DFT results

At the PET-OMAD-S (machine-learned potential) level, In3Al3As2Sb4 (P3m1) shows a lowest Γ-point phonon frequency excluding acoustic modes (imaginary reported as negative) of 26.15 cm⁻¹.
At the PBEsol level, Nb7Ti2 (#12) (under 2 GPa pressure) shows a bulk modulus of 172 GPa.
At the HSE12s level, CoMnP (#189) (with the lattice vectors of MnRhP) shows a calculated energy gap of 0.00 eV.
At the PBEsol level, Zn4As3P5 (#1) shows a calculated E_g (direct) of 1.638 eV.